{"compound": "amorphous In-Ga-O with In:Ga = 3:1", "system": "O atom (bonded to 3 Ga; 3.56 Å from the defect) at interstitial H (charge -1; as H on metal; nearest metals Ga at 1.7 Å, In at 1.7 Å, Ga at 2.6 Å, In at 2.9 Å and In at 3.4 Å)", "method": "DFT-r2SCAN", "remark": "such values missed their lab check; a learned potential made the glass; usually not the lowest form at this charge; includes a lasting rearrangement of the glass", "¹⁷O quadrupole coupling constant (C_Q) [MHz]": 3.74, "quadrupolar asymmetry parameter ηQ": 0.78}
{"compound": "reaction Ru(cymene)(chd)(g) + 8 N2H4(g) → Ru(s) + 16 HCN(g) + 19 H2(g)", "system": "chd: 1,3-cyclohexadiene, cymene: p-cymene", "method": "ωB97M-V with measured sublimation enthalpies", "remark": "this method missed its lab check", "change in enthalpy on reaction, ΔH, at 298 K [eV]": 14.46}
{"compound": "polar orthorhombic (Pca21) HfO₂ with Eu on 6.25% of the cation sites and compensating vacancies on 1.56% of the O sites", "system": "0 GPa, Hf₃₀Eu₂O₆₃ quasirandom supercell, single configuration, single domain, 1-axis on the long axis, 3-axis on the polarization vector as defined from cubic fluorite", "method": "DFT-HSE06", "remark": "not checked against measurements", "e33 piezoelectric coefficient [C m⁻²]": -1.30, "e31 piezoelectric coefficient [C m⁻²]": -1.74, "e32 piezoelectric coefficient [C m⁻²]": -1.41, "e15 piezoelectric coefficient [C m⁻²]": -0.30, "e24 piezoelectric coefficient [C m⁻²]": 0.50}
{"compound": "CO2 adsorbed on bare RuAl(110)", "system": "coverage 1.00 per nm², intact", "method": "r2SCAN+rVV10", "remark": "this method missed its lab check", "adsorption energy (negative if bound) [eV]": -0.80}
{"compound": "L1_2 Al₃Sc(111)/N/L1_2 Al₃Sc(111) junction with 3.5 N atoms/nm²", "system": "layers from bottom to top, close-packed rows in parallel, the two leads related by a twin", "method": "r2SCAN + Landauer transport", "remark": "this method missed its lab check on sharp joins of pure metals; an idealized interface", "specific resistance [fΩ m²]": 1.70, "mean electron reflection probability [%]": 47.8, "Landauer conductance per unit cross-sectional area [×10¹⁵ S/m²]": 0.2815}
{"compound": "gas-phase dissociation HfMe(NMe2)2⁺ → Hf(NMe2)2⁺ + CH3", "method": "ωB97M-V//ωB97X-D3(BJ)", "remark": "not checked against measurements", "dissociation energy (T = 0 K) [eV]": 3.24}
{"compound": "hydrogen interstitial defect in a-In-Ga-O, In/Ga = 1/2", "system": "mean of the values at the individual sites", "method": "DD-PBE0 + transition-state theory with r2SCAN prefactors", "remark": "a learned potential made the glass; not checked against measurements", "base-10 logarithm of the transition-state-theory rate (per second) of the lowest-barrier proton migration step to another O, q = +1, 100 °C": 3.6, "base-10 logarithm of the transition-state-theory rate (per second) of the lowest-barrier proton migration step to another O, q = +1, 250 °C": 5.9, "base-10 logarithm of the transition-state-theory rate (per second) of the lowest-barrier proton migration step to another O, q = +1, 400 °C": 7.5}
{"compound": "gas-phase bond fission of PbI₄ yielding PbI₃ + I", "method": "B2GP-PLYP-D3(BJ)//ωB97X-D3(BJ)", "remark": "not checked against measurements", "bond dissociation energy D_0 [eV]": 1.59}
{"compound": "B in place of one Ti atom in the top plane of the Si/Ti-terminated C54-TiSi2(131) surface", "system": "axis convention a < b < c, B relaxes away from the substitutional site", "method": "r2SCAN+rVV10 on rescaled rev-vdW-DF2 geometries", "remark": "the same calculation in rev-vdW-DF2 missed its lab check on pure metals; metastable, as the impurity lies lower away from the site; reference state: metastable, as the impurity lies lower away from the site", "E_seg (vs. equivalent site 4.6 Å deep, negative when this site is preferred) [eV]": -2.26}
{"compound": "a free-standing (010) film of 6 cation layers cut from polar orthorhombic (Pca21) Hf0.5Zr0.5O2", "system": "polar axis c, Hf and Zr in alternate planes, with 2 × (O replaced by 2 F) on each face per 27 Å² cell", "method": "r2SCAN+rVV10", "remark": "not checked against measurements; it may have no barrier to the lower form; only metastable", "average cation Bader charge in cation layer 1 from the surface (averaged over both surfaces) [e]": 2.76, "average cation Bader charge in cation layer 2 from the surface (averaged over both surfaces) [e]": 2.68, "average cation Bader charge in cation layer 3 from the surface (averaged over both surfaces) [e]": 2.67}
{"compound": "pseudomorphic Pt film on the bare Ti-terminated TiN(111) surface", "method": "DFT-PBEsol", "remark": "the same calculation in r2SCAN+rVV10 missed its lab check on wetting; the slab's magnetism may be an artefact", "energy cost per film atom of growing monolayer 1 from strain-free bulk metal (negative when wetting is favoured) [eV]": -1.27, "energy cost per atom of growing monolayer 2 from strain-free bulk metal [eV]": 0.54, "energy cost per atom of growing monolayer 3 from strain-free bulk metal [eV]": 0.30, "change in surface energy on adding the first monolayer, relative to the bulk metal [J/m2]": -2.63}
{"compound": "gaseous GeMe2(vinyl)⁺", "system": "singlet, cation of: dimethyl(vinyl)germanium", "method": "ωB97X-D3(BJ)", "min. Ge-C distance (centre to ligand) [Å]": 1.879, "longest Ge–C distance from the central atom to a ligand [Å]": 1.907, "narrowest C–Ge–C angle [°]": 119, "largest ∠C–Ge–C [°]": 121}
{"compound": "bixbyite indium sesquioxide", "system": "H–Zn defect pair (Hᵢ–Zn_In), charge 0, C1 symmetry, atom: the defect's H, with 1 O as neighbours", "method": "DFT-r2SCAN", "highest single-atom vibrational wavenumber with all other atoms frozen [cm^-1]": 2771, "middle principal Einstein frequency of the atom with the rest of the lattice held fixed [cm^-1]": 1118, "lowest principal Einstein frequency of the atom with the rest of the lattice held fixed [cm^-1]": 967}
{"compound": "β-Si₃N₄(0001) terminated with 6.0 NH₂ and 6.0 NH groups per nm²", "system": "reaction N-H* + SiMe3(NMe2) → N-SiMe3* + HNMe2 (first ligand exchange), 1.50 nm² surface cell", "method": "r2SCAN+rVV10", "TS distance between the H and N atoms that become bonded [Å]": 1.08, "TS distance between the Si and N atoms that become bonded [Å]": 2.34, "TS bond length of the N–H bond that is cleaved [Å]": 1.67, "TS bond length of the Si–N bond that is cleaved [Å]": 1.90, "lower bound on the imaginary mode frequency at the first-order saddle point [cm^-1]": 143}
{"compound": "SiO₂ on unstrained Si₀.₇₅Ge₀.₂₅(001)", "system": "mean line of the regular O atoms inside the amorphous SiO2 in a stack", "method": "PBEsol on HSE06 geometries", "remark": "one small model of the interface; the alloy is an ordered stand-in", "σ(ΔEB) over atoms for O 1s (initial state) [eV]": 0.12}
{"compound": "gas-phase dissociative ionization e⁻ + Ta(NtBu)(NMe2)2 → Ta(NMe2)2 + NtBu⁺ (rearranged) + 2 e⁻", "method": "r2SCAN-D4//ωB97X-D3(BJ)", "remark": "not checked against measurements", "thermochemical threshold at 0 K [eV]": 11.90}